Simulation summary

HSE06 predicts that 10H-carborundum in #156 has an a-axis lattice constant of 3.071 angstrom, a c of 25.12 angstrom, a crystal density of 3.244 g/cm3 and an average nearest-neighbour interatomic distance of 1.880 angstrom. When it is measured, a = 3.08, c = 25.18 Å (10H). When SiC (phase not stated) is measured, the density is 3.21 g/cm³ (pore-free).